With optB88-vdW on rev-vdW-DF2 geometries, we obtain for an ordered monolayer of the carboxylic acid C12H24O3 (R-COOH → RCOO* + H*, R = 11-hydroxyundecyl, H* on a surface anion) on bare rutile TiO2(110) (remark: not checked against measurements; sensitive to the slab's thickness; a small difference, which magnifies errors; at one density or more, not every molecule is bonded to the surface; at one density or more, protons moved, so the layer isn't quite the equation's product) a differential reaction energy per molecule from 3.49 to 5.23 molecules/nm² (negative = favorable) of -2.4 eV. With optB88-vdW on rev-vdW-DF2 geometries, we obtain for an ordered monolayer of the sulfonic acid C6H6O3S (R-SO3H → RSO3* + ½ H2, R = phenyl) on bare Rh(111) (remark: not checked against measurements; a small difference, which magnifies errors) a differential reaction energy per molecule from 3.22 to 4.02 molecules/nm² (negative = favorable) of -2.4 eV and a differential reaction energy per molecule from 4.02 to 4.60 molecules/nm² (negative = favorable) of -1.4 eV. Calculations on an ordered monolayer of the phosphonic acid C6H6F9O3P (R-PO(OH)2 → RPO3H* + ½ H2, R = 1H,1H,2H,2H-perfluorohexyl) on bare (111)-oriented platinum surface with optB88-vdW on rev-vdW-DF2 geometries (remark: not checked against measurements; a small difference, which magnifies errors) yield a differential reaction energy per molecule from 2.50 to 3.00 molecules/nm² (negative = favorable) of -1.7 eV and a differential reaction energy per molecule from 3.00 to 3.75 molecules/nm² (negative = favorable) of -1.8 eV. Calculations on an ordered monolayer of the phosphonic acid C4H11O3P (R-PO(OH)2 → RPO3H* + H*, R = butyl, H* on a surface anion) on clean rutile GeO$_2$(110) with BEEF-vdW on rev-vdW-DF2 geometries (remark: not checked against measurements; sensitive to the slab's thickness; a small difference, which magnifies errors; at one density or more, a proton has passed between the heads, so the equation gives their average form) yield a differential reaction energy per molecule from 2.80 to 3.74 molecules/nm² (negative = favorable) of -0.9 eV. With rev-vdW-DF2, we obtain for an ordered monolayer of the phosphonic acid C12H11O3P (R-PO(OH)2 → RPO3H* + ½ H2, R = biphenyl-4-yl) on bare (100)-oriented copper surface (remark: not checked against measurements; a small difference, which magnifies errors) a differential reaction energy per molecule from 3.94 to 4.51 molecules/nm² (negative = favorable) of -1.2 eV. With BEEF-vdW on rev-vdW-DF2 geometries, we obtain for an ordered monolayer of the phosphonic acid C10H6F17O3P (R-PO(OH)2 → RPO3* + H2, R = 1H,1H,2H,2H-perfluorodecyl) on bare (111)-oriented silver surface (remark: not checked against measurements; a small difference, which magnifies errors) a differential reaction energy per molecule from 2.32 to 2.78 molecules/nm² (negative = favorable) of -0.9 eV and a differential reaction energy per molecule from 2.78 to 3.47 molecules/nm² (negative = favorable) of -1.3 eV.